{"compound": "CsKMg2As2", "space_group": "P4mm", "method": "mBJ", "directionally averaged hole effective mass (harmonic mean) [m₀]": 0.788}